DFT results

## KAuCl2 (P63/mmc, hexagonal), (11-20) slab, 12.4 Å thick layer
hybrid DFT (HSE06) results
ionization energy: 6.71 eV

## Ba2MgAl2As4 (C2/m, monoclinic), (0 1 0) slab, 8.1 Å thick layer
DFT (PBEsol) results
ionization energy: 3.28 eV

## AgZn2AlSe4 (I-42m, tetragonal), (1 0 0) slab, 5.8 Å thick layer
vdW-DF-cx results
ionization energy: 5.44 eV

## Cu2SnCl6, two-dimensional crystal
DFT (r2SCAN) results
ionization energy: 6.03 eV

## Mg2CdS2Se (Cmc21, orthorhombic), (1 0 0) slab, 18.5 Å thick layer
DFT (r2SCAN) results
ionization energy: 6.42 eV

## Rb2MgHF3 (Immm, orthorhombic), (1 0 0) slab, 4.0 Å thick layer
MS0 results
ionization energy: 4.74 eV

## ordered Mg0.25Zn0.75Te, (11-20) thin film, approx. thickness 11 Å, O instead of the outermost Te
DFT (PBEsol) results
ionization energy: 5.23 eV

## HfV2O6 (C2/m, monoclinic), (1 1 0) slab, 9.7 Å thick layer
DFT (PBEsol) results
ionization energy: 4.58 eV

## CsGdTe4 (P4/nbm, tetragonal), (1 0 0) slab, 13.5 Å thick layer
DFT (r2SCAN) results
ionization energy: 4.63 eV

## ScWN3 (P21/m), (010) surface, 3.5 Å film
optB88-vdW results
ionization energy: 4.44 eV

## MgLaNO (Pca21, orthorhombic), (1 0 0) slab, 5.7 Å thick layer
AM05 results
ionization energy: 3.13 eV

## Ga5N2P2Sb (R3m, rhombohedral), (11-20) slab, 3.6 Å thick layer
DFT (PBEsol) results
ionization energy: 5.32 eV